First-principles data

When VFeZn (space group I4mm) is calculated with DFT-r2SCAN, the heat of formation is -0.04 eV atom⁻¹.
When KTaSi3O9 (space group P-6c2) is calculated with DFT-r2SCAN, the heat of formation is -3.02 eV atom⁻¹.
We ran DFT-r2SCAN on Rb3Ag2PdF9 (space group P-3m1) and found that its heat of formation is -2.12 eV atom⁻¹.
We ran r2SCAN+rVV10 on K2BH4 (space group P2_1/m) and found that its heat of formation is -0.36 eV atom⁻¹.
We ran DFT-r2SCAN on CaCu2Si2 (space group P4/nmm) and found that its heat of formation is -0.37 eV atom⁻¹.
We ran r2SCAN+U on Nd2AlVO6 (space group P21/c) and found that its heat of formation is -3.43 eV atom⁻¹.
We ran r2SCAN+rVV10 on C7H10ClN3O3S (space group P-1) and found that its heat of formation is -0.39 eV atom⁻¹.
We ran r2SCAN+U on AgCuSbO4 (space group Imma) and found that its heat of formation is -1.07 eV atom⁻¹.